* wurtzite GaN [P63mc], Fe on Ga's site next to Zn on Ga's site, charge -1, spin 5/2, about Cs symmetry, nucleus: Ga with 4 N at 1.91 to 1.96 Å, 3.19 Å from the atom with the most spin, mean of 2 alike: PBEsol on HSE06 geometries (remark: the isotropic part lacks core polarization) isotropic ⁶⁹Ga hyperfine coupling a 9.26 MHz, axial ⁶⁹Ga hyperfine coupling b (A∥ = a + 2b) 1.07 MHz